{"compound": "clean Si(100)-p(2×2) with buckled dimers", "system": "Cl atom (bonded to Si of the surface; one of 2 alike) of reacted WCl5 (split into Cl3W (on Si) and 2 × Cl (on Si)), coverage 0.85 per nm²", "method": "r²SCAN+rVV10", "remark": "other products may be lower", "bond length Cl-Si (to the surface) [Å]": 2.07, "height above the adsorbate-free surface's top heavy atom [Å]": 1.7}
{"compound": "elementary step Ir(acac)(CO)2* → Ir(CO)2* + acac* on Ir(211) predosed with O to 7.7 per nm²", "system": "1.82 nm² cell, acac: acetylacetonate", "method": "r²SCAN+rVV10//rev-vdW-DF2", "remark": "the same calculation in rev-vdW-DF2 missed its lab check on clean surfaces' barriers", "energy of the transition state relative to the gas-phase reactant [eV]": -1.41, "energy of the transition state less that on the clean surface, both relative to the gas [eV]": 3.59}
{"compound": "amorphous Ga-Zn-O with Ga:Zn = 2:1", "system": "O atom (bonded to 2 Ga and 1 Zn; 2.76 Å from the defect) at an O vacancy with one H 2.2 Å away (charge -1; as H on metal; the missing O was bonded to 2 Ga and 1 Zn; the metals nearest to the vacant site are Ga at 1.2 Å, Zn at 1.9 Å, Ga at 2.4 Å, Ga at 2.7 Å and Zn at 3.1 Å)", "method": "r2SCAN", "remark": "such values missed their lab check; a learned potential made the glass; metals trap two of the electrons", "quadrupole coupling C_Q of ¹⁷O [MHz]": 5.67, "field-gradient asymmetry η": 0.26}
{"compound": "zinc telluride (ZnTe)", "system": "substitutional Mg impurity at the Zn site, neutral", "method": "PBEsol (partly with r²SCAN force constants) + T-matrix and Boltzmann transport", "remark": "the same calculation in r2SCAN missed its lab check; the change in the bonds probably reaches beyond the atoms calculated", "threshold defect concentration (lowering the lattice thermal conductivity at 300 K by 10%) [cm⁻³]": 4.8e+19, "threshold defect concentration (lowering the lattice thermal conductivity at 300 K by 50%) [cm⁻³]": 6.1e+20}
{"compound": "an O vacancy with added 2 F near the interface of SiO2 on relaxed Si0.25Ge0.75(001)", "system": "0.0 Å into the amorphous SiO2 from interface 1", "method": "HISS", "remark": "one site in one model; shallow levels aren't counted", "stable charge across the gap of Si0.25Ge0.75 [e]": 0.00}
{"compound": "one In atom on free-standing monolayer 1H-MoS2 with one S vacancy in the upper face, at 2% biaxial tension", "method": "rev-vdW-DF2 on r²SCAN+rVV10 geometries", "remark": "the same calculation in r2SCAN+rVV10 missed its lab check", "binding energy (at its deepest site, against the free atom, positive if bound) [eV]": 2.55, "energy relative to an adatom on the pristine sheet (at its deepest site) [eV]": -0.97}
{"compound": "an adatom of I on free-standing monolayer 2H-MoSe2", "method": "dielectric-dependent range-separated hybrid r²SCAN", "remark": "such values missed their lab check", "transition level above valence band (+1/0) [eV]": 0.23, "transition level below conduction band (+1/0) [eV]": 2.21, "transition level relative to the vacuum level (+1/0) [eV]": -5.76, "transition level above valence band (0/-1) [eV]": 1.43, "transition level below conduction band (0/-1) [eV]": 1.00, "transition level relative to the vacuum level (0/-1) [eV]": -4.55}
{"compound": "fluorinated (001)-oriented m-HfO2 slab with 7.6 bridge-bonded F atoms per nm²", "system": "C atom (bonded to 3 H and N; one of 2 alike) of intact adsorbed SiMe3(NMe2), coverage 0.95 per nm²", "method": "r²SCAN on r²SCAN+rVV10 geometries", "remark": "one of several forms of this termination; the surface is metastable, as it has a lower form", "Bader charge of C (ground state) [e]": 0.23, "Bader charge of C (with the core hole, counting its charge) [e]": -0.81, "adsorbate's gain of Bader electrons with the core hole (which overstates the charge transfer)": 0.11, "range of the initial-state C 1s shifts over the like atoms (highest less lowest) [eV]": 0.25}